Computed values

* additional He atom in a-Ru50Ta50, one amorphous cell, energetically most favourable site, Ta 1.89 Å, Ta 2.22 Å, Ru 2.37 Å nearby, zero-point energy excluded: PBEsol on rescaled r2SCAN geometries (remark: not checked against measurements; a learned potential made the glass) E_sol per atom at the most stable site, He gas reference 2.77 eV
* additional F atom in a-Al60Ti40, one simulation cell, energetically preferred site, four Ti atoms at 2.05, 2.05, 2.11 and 2.14 Å, ZPE neglected: RPBE on rescaled r2SCAN geometries (remark: not checked against measurements; a learned potential made the glass) lowest site solution energy per atom referenced to gaseous F2 -3.05 eV